1. Cu2Al2Se3S (C2), interstitial Br: the study of a defect (r2SCAN, against HSE06's band edges) formation energy of the defect with the Fermi level at mid-gap, under growth conditions that favour it 3.83 eV, formation energy of the interstitial with the Fermi level at midgap, referenced to the pure element 2.75 eV
2. Al2SiTe (I-42d), interstitial H: the study of a defect (r2SCAN, against HSE06's band edges) formation energy of the defect with the Fermi level at mid-gap, under growth conditions that favour it 1.42 eV
3. Bi<sub>2</sub>MgTe<sub>4</sub> (R-3m, no. 166), Pb-for-Bi substitution: the study of a defect (r2SCAN+rVV10, against HSE06's band edges) formation energy of the defect with the Fermi level at mid-gap, under growth conditions that favour it -0.03 eV
4. Sn2OF5 (C2/m), interstitial H: the study of a defect (r2SCAN, against HSE06's band edges, with one trapped carrier's self-interaction removed) formation energy of the defect with the Fermi level at mid-gap, under growth conditions that favour it 0.53 eV
5. CdSnSb<sub>2</sub> (I-42d, no. 122), interstitial Mg: the study of a defect (r2SCAN+rVV10, against HSE06's band edges) formation energy of the defect with the Fermi level at mid-gap, under growth conditions that favour it 0.95 eV, formation energy of the interstitial with the Fermi level at midgap, referenced to the pure element 0.16 eV
6. diamond cubic Si, substitutional Mg: the study of a defect (r2SCAN, against HSE06's band edges) formation energy of the defect with the Fermi level at mid-gap, under growth conditions that favour it 2.94 eV
7. Ba<sub>2</sub>Y<sub>2</sub>O<sub>5</sub> (C2/m, no. 12), interstitial Li: the study of a defect (r2SCAN, against HSE06's band edges) formation energy of the defect with the Fermi level at mid-gap, under growth conditions that favour it -0.69 eV, formation energy of the interstitial with the Fermi level at midgap, referenced to the pure element -1.00 eV
8. CuIn3As2Se2 (P-4m2), interstitial Li: the study of a defect (r2SCAN+rVV10, against HSE06's band edges) formation energy of the defect with the Fermi level at mid-gap, under growth conditions that favour it 0.73 eV, formation energy of the interstitial with the Fermi level at midgap, referenced to the pure element -1.23 eV
9. MgP2 (Pna21), Nb on P's site: the study of a defect (r2SCAN, against HSE06's band edges) formation energy of the defect with the Fermi level at mid-gap, under growth conditions that favour it 4.69 eV, E<sub>form</sub> (lowest-energy defect site, midgap E<sub>F</sub>, growth conditions favouring the defect) 4.69 eV
10. HP3-SiS<sub>2</sub>, P-for-Si substitution: the study of a defect (r2SCAN, against HSE06's band edges) formation energy of the defect with the Fermi level at mid-gap, under growth conditions that favour it 0.73 eV
11. CaZrGe2O7 (C2), O vacancy: the study of a defect (r2SCAN, against HSE06's band edges) formation energy of the defect with the Fermi level at mid-gap, under growth conditions that favour it 1.27 eV
12. InAlO3 (P63/mmc), Sn on In's site: the study of a defect (r2SCAN, against HSE06's band edges) formation energy of the defect with the Fermi level at mid-gap, under growth conditions that favour it -0.88 eV
13. zincblende SiC, interstitial Li: the study of a defect (r2SCAN, against HSE06's band edges) formation energy of the defect with the Fermi level at mid-gap, under growth conditions that favour it 0.92 eV, formation energy of the interstitial with the Fermi level at midgap, referenced to the pure element 0.75 eV
14. InAl<sub>2</sub>As<sub>3</sub> (Cc, no. 9), Co-for-In substitution: the study of a defect (r2SCAN+rVV10, against HSE06's band edges) formation energy of the defect with the Fermi level at mid-gap, under growth conditions that favour it 1.25 eV, E<sub>form</sub> (lowest-energy defect site, midgap E<sub>F</sub>, growth conditions favouring the defect) 1.25 eV
15. Sc<sub>2</sub>S<sub>3</sub> (Fddd, no. 70), Sn-for-Sc substitution: the study of a defect (r2SCAN, against HSE06's band edges, with one trapped carrier's self-interaction removed) formation energy of the defect with the Fermi level at mid-gap, under growth conditions that favour it 0.55 eV
16. Bi2(SeO3)2(SeO4) (C2/c), N on O's site: the study of a defect (r2SCAN, against HSE06's band edges, with one trapped carrier's self-interaction removed) formation energy of the defect with the Fermi level at mid-gap, under growth conditions that favour it 4.08 eV
17. ordered Hf<sub>0.5</sub>Zr<sub>0.5</sub>O<sub>2</sub> (P2<sub>1</sub>/c, no. 14), Bi-for-Hf substitution: the study of a defect (r2SCAN, against HSE06's band edges) formation energy of the defect with the Fermi level at mid-gap, under growth conditions that favour it 0.50 eV
18. beta-ZnP2 (P21/c), Cu on Zn's site: the study of a defect (r2SCAN, against HSE06's band edges) formation energy of the defect with the Fermi level at mid-gap, under growth conditions that favour it -0.03 eV
19. Zr3Pt3Sb4 (I-43d), Bi on Pt's site: the study of a defect (r2SCAN, against HSE06's band edges) formation energy of the defect with the Fermi level at mid-gap, under growth conditions that favour it 4.16 eV
20. Cd3BeO4 (Pmn21), Cu on Cd's site: the study of a defect (r2SCAN, against HSE06's band edges) formation energy of the defect with the Fermi level at mid-gap, under growth conditions that favour it 0.48 eV, E<sub>form</sub> (lowest-energy defect site, midgap E<sub>F</sub>, growth conditions favouring the defect) 0.48 eV
21. chalcopyrite CuBSe2 (I-42d), Hg on B's site: the study of a defect (r2SCAN, against HSE06's band edges) formation energy of the defect with the Fermi level at mid-gap, under growth conditions that favour it 0.81 eV
22. In<sub>4</sub>Sn<sub>3</sub>O<sub>12</sub> (P-1, no. 2), interstitial I: the study of a defect (r2SCAN, against HSE06's band edges) formation energy of the defect with the Fermi level at mid-gap, under growth conditions that favour it 4.75 eV, formation energy of the interstitial with the Fermi level at midgap, referenced to the pure element 3.69 eV
23. Be<sub>2</sub>SnSiP<sub>4</sub> (I-4, no. 82), interstitial Ni: the study of a defect (r2SCAN, against HSE06's band edges) formation energy of the defect with the Fermi level at mid-gap, under growth conditions that favour it 1.62 eV, formation energy of the interstitial with the Fermi level at midgap, referenced to the pure element 1.04 eV
24. delta′-SrSiO<sub>3</sub>, Ti-for-Si substitution: the study of a defect (r2SCAN, against HSE06's band edges, with one trapped carrier's self-interaction removed) formation energy of the defect with the Fermi level at mid-gap, under growth conditions that favour it 0.86 eV